DFT results

ordered Ta0.75Nb0.25W0.5Mo0.5 [Pmm2, no. 25] by vdW-DF-cx (remark: doubtful: it includes the strain energy of another functional's geometry) -> formation enthalpy -0.13 eV atom⁻¹
K2CaH3F [Immm] by PBEsol -> total (electronic + ionic) dielectric constant 16.3
HfBaSe3 [P-1, no. 2] by r²SCAN -> conduction-band effective mass 0.29 mₑ
zinc-blende Si0.5Ge0.5, +1.2% (110) biaxial strain by PET-MAD-S 1.6 (machine-learned potential) -> strain energy per atom 3.043 meV atom⁻¹, direction-averaged in-plane stress σ_ip (positive for tension) 1.917 GPa